Calculations on rhombohedral K2HfB2O6 in R-3m, no. 166 with DFT-HSE06 yield a calculated direct band gap of 5.84 eV and a calculated band gap including spin-orbit coupling of 5.83 eV. Calculations on tetragonal ordered CuIn0.5Ga0.5S2 in I-4, no. 82 with DFT-HSE06 yield a calculated direct band gap of 1.67 eV.